Simulation summary

Q: What does r2SCAN+U give for Cu₆B₁₂O₂₅ [P1]?
A: The formation energy is -2.07 eV/atom.

Q: What does DFT-r2SCAN give for Sc3GaO4 [P21/c]?
A: The formation energy is -3.21 eV/atom.

Task: estimate the DFT-r2SCAN result for YTa₃N₆ [P2₁/c].
Answer: formation energy -1.43 eV/atom

Task: estimate the DFT-r2SCAN result for Cu₂Be₂O₅ [C2].
Answer: formation energy -1.59 eV/atom

Q: What does DFT-r2SCAN give for YIn₃O₆ [Ibca]?
A: The formation energy is -2.33 eV/atom.

Q: What does r2SCAN+U give for NiFe2SiO6 [Cmcm]?
A: The formation energy is -2.01 eV/atom.

Task: estimate the DFT-r2SCAN result for ScSi₃N₅ [I4/m].
Answer: formation energy -1.40 eV/atom

Task: estimate the r2SCAN+rVV10 result for BiMoSbSe₅ [P1].
Answer: formation energy -0.47 eV/atom

Q: What does r2SCAN+U+rVV10 give for Bi₂CoSnO₆ [P2₁/c]?
A: The formation energy is -1.50 eV/atom.

Task: estimate the DFT-r2SCAN result for SrFe₄Si₂P₂ [C2/m].
Answer: formation energy -0.35 eV/atom

Task: estimate the r2SCAN+rVV10 result for Rb₃SmSb₂ [Ibam] (spin-restricted).
Answer: formation energy -0.77 eV/atom

Task: estimate the r2SCAN+rVV10 result for Mg2O(CN2) [C2/m].
Answer: formation energy -1.51 eV/atom

Q: What does r2SCAN+rVV10 give for LiScGeS₄ [Cmcm]?
A: The formation energy is -1.25 eV/atom.

Q: What does r2SCAN+rVV10 give for CoSc₂VN₄ [P1̄]?
A: The formation energy is -1.41 eV/atom.

Q: What does optB86b-vdW give for Co₂RhZn₂ [I4/mmm]?
A: The formation energy is -0.14 eV/atom.

Q: What does DFT-r2SCAN give for LaW₂N₃ [Cmmm]?
A: The formation energy is -0.98 eV/atom.

Q: What does DFT-r2SCAN give for LaGaO₂ [P4/nmm]?
A: The formation energy is -2.57 eV/atom.

Q: What does DFT-r2SCAN give for LaRhB [C2/m]?
A: The formation energy is -0.22 eV/atom.

Q: What does DFT-r2SCAN give for Sr₃Y₂Sb₄ [R3c]?
A: The formation energy is -1.24 eV/atom.

Q: What does r2SCAN+rVV10 give for AuTaO₄ [C2/c]?
A: The formation energy is -1.83 eV/atom.

Q: What does DFT-r2SCAN give for BaHf5Sn3 [Cmcm]?
A: The formation energy is -0.21 eV/atom.

Q: What does DFT-r2SCAN give for Ti₆Mo₂Ge [R3̄]?
A: The formation energy is -0.16 eV/atom.

Task: estimate the r2SCAN+rVV10 result for Te₂S [Pmc2₁].
Answer: formation energy 0.02 eV/atom

Q: What does DFT-r2SCAN give for Ag₂Mg₂SiO₅ [C2]?
A: The formation energy is -2.08 eV/atom.

Task: estimate the DFT-r2SCAN result for CdHf₂O₅ [Cmcm].
Answer: formation energy -3.11 eV/atom

Q: What does DFT-r2SCAN give for MnCo2ZnAl4 [R-3m]?
A: The formation energy is -0.26 eV/atom.

Task: estimate the DFT-r2SCAN result for La₅Rh₃Se₂ [R3̄m].
Answer: formation energy -1.32 eV/atom

Q: What does r2SCAN+D4 give for C20H2O10N20Se18 [P-1]?
A: The formation energy is 0.17 eV/atom.

Q: What does r2SCAN+rVV10 give for InAlAs2 [Pna21]?
A: The formation energy is -0.48 eV/atom.

Task: estimate the r2SCAN+rVV10 result for Pb₂F₃ [Im3̄m].
Answer: formation energy -2.13 eV/atom

Q: What does DFT-r2SCAN give for Zr₂Co₂NiCuAl₂ [P4̄m2] (spin-restricted)?
A: The formation energy is -0.43 eV/atom.

Q: What does DFT-r2SCAN give for ReFe₆B₃ [P6₃mc]?
A: The formation energy is -0.13 eV/atom.